Computed values

Task: estimate the ωB97X-D3(BJ) result for the product complex of the gas-phase protolysis Al(CH3CH(CH3)O)(CH3)2 + CH3CH2OH → Al(CH3CH2O)(CH3)2 + CH3CH(CH3)OH (singlet).
Answer: Al-O bond length (bond that breaks during the reaction) 1.99 Å, Al–O Mayer BO (bond cleaved in the reaction) 0.45, H-O bond length (bond that breaks during the reaction) 2.29 Å, H–O Mayer BO (bond cleaved in the reaction) 0.03, separation of the aluminum and oxygen atoms between which the reaction forms a bond 1.75 Å and MBO(Al–O) for the bond formed during the reaction 1.00

Task: estimate the ωB97X-D3(BJ) result for the reactant complex of the gas-phase ligand exchange Hf(CH3O)(CH3)3 + Al(CH3)3 → Hf(CH3)4 + Al(CH3O)(CH3)2 (singlet).
Answer: separation of the aluminum and oxygen atoms between which the reaction forms a bond 4.01 Å and MBO(Al–O) for the bond formed during the reaction 0.00